B replacing Si at the (114)[1-10] STGB in C11b MoSi2, solute replacing Si at 2.6 Å from the GB plane, coverage of 1 atom per 0.81 nm²
functional: r²SCAN
remark: not checked against measurements
segregation energy from a substitutional site in bulk MoSi2 (negative if bound): -0.46 eV